First-principles data

When the reaction SiCl4(g) → SiCl3* + Cl* (dissociative adsorption) at the two atoms of one dimer (bare Ge and bare Ge) on otherwise Cl-saturated Ge(001)(2×1) (2.56 nm² slab cell) is calculated with r2SCAN+rVV10, the ZPE contribution to the surface reaction barrier Ea, referenced to the adsorbed reactant is -0.01 eV, the difference in zero-point energy between the transition state and the separated reactants is 0.01 eV, the ΔZPE_ads before reaction is 0.02 eV and the zero-point energy correction to the reaction energy from the separated reactants to the product is 0.03 eV.
We ran r2SCAN+rVV10 on the etch step CH3F(g) → CH3 (on 1 O) + F (on 3 Y) (CH3F breaking its C-F bond) on adsorbate-free bixbyite Y2O3(111) (periodic slab with a lateral area of 1.94 nm²) and found that its zero-point contribution to the activation barrier measured from the adsorbed reactant is -0.09 eV, its zero-point correction to the barrier measured from the separated reactants is -0.05 eV, its ZPE correction to E_ads (before reaction) is 0.03 eV and its ZPE correction to the reaction energy (separated reactants → product) is 0.01 eV.
We ran r2SCAN+rVV10 on the reaction O-H* + O-ZrCl3* → (O)2ZrCl2* + HCl (later ligand exchange; following O-H* + ZrCl4 → O-ZrCl3* + HCl; the grafted Zr is bonded to one O and one OH of the surface) on α-cristobalite SiO2(101) with 4.9 single Si-OH groups per nm² (1.63 nm² slab cell) and found that its zero-point vibrational energy correction to the barrier height is -0.15 eV and its difference in zero-point energy between the separated products and the reactant state (products minus reactant) is -0.16 eV.
When the reaction CH3* + H* → CH4(g) (recombinative desorption) at two bonded surface atoms (In-CH3 and As-H) on otherwise bare GaAs(110) (1.35 nm² slab cell) is calculated with r2SCAN+rVV10, the zero-point vibrational energy correction to the barrier height is -0.08 eV and the difference in zero-point energy between the separated products and the reactant state (products minus reactant) is 0.04 eV.
When the reaction O-AlMe(OiPr)* + H2O → O-Al(OH)(OiPr)* + CH4 (co-reactant's ligand exchange; following O-H* + AlMe2(OiPr) → O-AlMe(OiPr)* + CH4; the grafted Al is bonded to two O and one OH of the surface) on hydroxylated monoclinic HfO2(001), with 7.6 bridging OH per nm² (periodic cell with a 1.06 nm² cross section) is calculated with r2SCAN+rVV10, the zero-point vibrational energy (ZPVE) correction to the barrier from the adsorbed state is -0.13 eV, the zero-point vibrational energy (ZPVE) correction to the transition state energy with respect to the isolated reactants is 0.00 eV, the ZPE correction to E_ads (before reaction) is 0.13 eV and the vibrational zero-point energy of the separated products relative to the separated reactants is 0.04 eV.
When the reaction OH* + HCOOH → O2CH* + H2O (surface group's replacement) on hydroxylated anatase TiO2(001) (4.7 terminal OH nm⁻²) (1.28 nm² slab cell) is calculated with r2SCAN+rVV10 (remark: the saddle covers only a later part of the step), the ZPE contribution to the surface reaction barrier Ea, referenced to the adsorbed reactant is -0.02 eV and the difference in zero-point energy between the transition state and the separated reactants is 0.02 eV.
When the reaction H2O → OH* + H* (dissociative adsorption) on bare InP(110) facet (1.47 nm² slab cell) is calculated with r2SCAN+rVV10, the ZPE contribution to the surface reaction barrier Ea, referenced to the adsorbed reactant is -0.12 eV, the difference in zero-point energy between the transition state and the separated reactants is -0.03 eV, the ΔZPE_ads before reaction is 0.09 eV and the zero-point energy correction to the reaction energy from the separated reactants to the product is -0.01 eV.
We ran r2SCAN+rVV10 on the ligand transfer F* + CH3COCl → Cl* + CH3COF, which hands Cl to a top Al atom (originally bonded to 3 O and 3 F) on fluorinated α-Al2O3(0001), with 15.3 F per nm² (1.37 nm² cell) (remark: the saddle covers only part of the step) and found that its zero-point energy contribution to the activation energy from the adsorbed state is -0.04 eV and its ΔZPE‡ (separated reactants → TS) is -0.02 eV.
We ran r2SCAN+rVV10 on the reaction OH* + phenol → OPh* + H2O (surface group's replacement) on rutile SnO2(110), hydroxylated with 4.7 terminal OH/nm² and 4.7 bridging OH/nm² (1.29 nm² slab cell) (remark: sensitive to the slab's thickness) and found that its ZPE contribution to the surface reaction barrier Ea, referenced to the adsorbed reactant is -0.09 eV, its difference in zero-point energy between the transition state and the separated reactants is -0.07 eV, its ΔZPE_ads before reaction is 0.02 eV and its zero-point vibrational contribution to the energy of reaction, from isolated reactants to isolated products is -0.12 eV.
We ran r2SCAN+rVV10 on the etch step (*N)(*O)2Si(NH2) + HCl(g) → (*N)(*O)SiCl(NH2) + *OH (HCl breaking the Si-O back bond) on amorphous Si2N2O surface with 1.7 NH2/nm², 3.4 OH/nm² and 3.4 NH/nm² (fourfold-coordinated Si, initially 1.63/1.64 Å from its O neighbors and 1.71/1.72 Å from its N neighbors, 1.63 Å bond dissociates, 1.18 nm² simulation cell) (remark: a proton is already shared or passed in the adsorbed state; one patch of a glass that a learned potential made; one site of one small amorphous model; the saddle covers only a later part of the step; the surface is metastable, as it has a lower form) and found that its zero-point contribution to the activation barrier measured from the adsorbed reactant is 0.02 eV.
We ran r2SCAN+rVV10 on the reaction O-H* + InMe3 → O-InMe2* + CH4 (first ligand exchange) on AlN(10-10) with OH on every surface Al and H on every surface N, one per atom (0.93 nm² slab cell) and found that its ZPE contribution to the surface reaction barrier Ea, referenced to the adsorbed reactant is -0.12 eV, its difference in zero-point energy between the transition state and the separated reactants is -0.05 eV, its ΔZPE_ads before reaction is 0.07 eV and its zero-point vibrational contribution to the energy of reaction, from isolated reactants to isolated products is 0.02 eV.
When the ligand transfer Cl* + Hdmae → dmae* + HCl (dmae = 2-dimethylaminoethoxide), which hands dmae to a top Mg atom (originally bonded to 5 Cl) on (10-14) surface of MgCl2 (lateral cell area of 1.56 nm²) is calculated with r2SCAN+rVV10, the zero-point energy contribution to the activation energy from the adsorbed state is -0.11 eV, the ΔZPE‡ (separated reactants → TS) is -0.08 eV and the zero-point energy correction to the pre-reaction adsorption energy is 0.03 eV.
When the reaction N-H* + Y(MeCp)3 → N-Y(MeCp)2* + MeCpH (first ligand exchange) on β-Si3N4(0001) with 6.0 NH2 and 6.0 NH per nm² (1.50 nm² cell) is calculated with r2SCAN+rVV10, the zero-point vibrational energy (ZPVE) correction to the barrier from the adsorbed state is -0.14 eV, the zero-point vibrational energy (ZPVE) correction to the transition state energy with respect to the isolated reactants is -0.12 eV, the ZPE correction to E_ads (before reaction) is 0.02 eV and the vibrational zero-point energy of the separated products relative to the separated reactants is -0.07 eV.
When the reaction Ga(CH3)2* + H* → GaCH3* + CH4(g) (elimination from an adsorbed fragment; the group's CH3 leaves with the other site's H, and its Ga atom bonds to that site) at neighbouring atoms of two dimers in one row (Si-Ga(CH3)2 and Si-H) on otherwise saturated H/Si(001)-(2×1) surface (periodic cell with a 2.36 nm² cross section) is calculated with r2SCAN+rVV10, the zero-point-energy contribution to the activation barrier is -0.04 eV and the ZPE change from reactants to separated products is 0.05 eV.
We ran r2SCAN+rVV10 on the reaction O-H* + ZnEt2 → O-ZnEt* + C2H6 (first ligand exchange) on hydroxylated monoclinic ZrO2(001), with 7.5 bridging OH per nm² (periodic cell with a 1.07 nm² cross section) and found that its zero-point vibrational energy (ZPVE) correction to the barrier from the adsorbed state is -0.10 eV, its zero-point vibrational energy (ZPVE) correction to the transition state energy with respect to the isolated reactants is -0.10 eV, its ZPE correction to E_ads (before reaction) is 0.00 eV and its vibrational zero-point energy of the separated products relative to the separated reactants is 0.01 eV.
We ran r2SCAN+rVV10 on the etch step SF4(g) → F (on 2 Zn) + SF3 (on 1 O) (SF4 breaking its S-F bond) on bare wurtzite ZnO(10-10) (1.34 nm² cell) (remark: the path starts from an adduct; the saddle covers only a later part of the step) and found that its zero-point contribution to the activation barrier measured from the adsorbed reactant is 0.00 eV.
When the ligand transfer F* + AlCl2(CH3) → Cl* + AlFCl(CH3), which hands Cl to a top Zr atom (originally bonded to 6 F) on (-111) surface of β-ZrF4 (lateral cell area of 1.80 nm²) is calculated with r2SCAN+rVV10, the zero-point energy contribution to the activation energy from the adsorbed state is -0.01 eV, the ΔZPE‡ (separated reactants → TS) is 0.06 eV, the zero-point energy correction to the pre-reaction adsorption energy is 0.07 eV and the difference in zero-point vibrational energy between the separated products and the separated reactants is 0.00 eV.
When the reaction O-H* + (O)2InMe* → (O)3In* + CH4 (later ligand exchange; following O-H* + InMe3 → O-InMe2* + CH4 and then O-H* + O-InMe2* → (O)2InMe* + CH4; the grafted In is bonded to three O of the surface) on hydroxylated bixbyite In2O3(111) (3.4 bridging OH nm⁻²) (1.78 nm² slab cell) is calculated with r2SCAN+rVV10 (remark: charge probably enters the slab's conduction band, so it's sensitive to the k-mesh and method; the saddle covers only a later part of the step), the zero-point vibrational energy correction to the barrier height is -0.13 eV.
We ran r2SCAN+rVV10 on the reaction H2(g) + CH3* → H* + CH4(g) (exchange with a surface group; the molecule's H atom bonds to the surface group's C atom, and the rest of the molecule stays on the surface) at a surface Ga atom on otherwise bare GaP(110) surface (H adsorbed on a neighboring P atom, simulation cell of 1.25 nm²) (remark: a state may be no true minimum) and found that its zero-point vibrational energy (ZPVE) correction to the barrier from the adsorbed state is 0.03 eV and its ZPE correction to E_ads (before reaction) is 0.04 eV.